HSE predicts that an In antisite on the Ga site (In_Ga) in IGZO (P2/m) (cation-ordered structure, lowest-energy configuration for each charge state) (remark: not checked against measurements) has a P_min (q = 0), lowest principal value of the elastic dipole tensor P_ij (P > 0 for expansion) of 8.4 eV, an intermediate principal elastic dipole component, charge 0 (sign convention: positive = expansive) of 9.9 eV and a maximum eigenvalue of the elastic dipole tensor P_ij for q = 0 (positive = expansive) of 10.0 eV.

r²SCAN gives the C–O complex (C_Si–O_N) in beta-silicon nitride (energetically preferred configuration in each charge state) (remark: not checked against measurements) a lowest of the three principal elastic dipole components, charge +1, Fermi level pinned to the VBM (positive = lattice dilation) of -20.3 eV, an intermediate principal value of the force dipole tensor (elastic dipole, positive for dilation of the crystal) in the +1 charge state, E_F at the valence band top of -12.3 eV and a largest elastic dipole eigenvalue at charge +1, Fermi energy at the valence-band maximum (positive if the lattice expands) of 2.4 eV.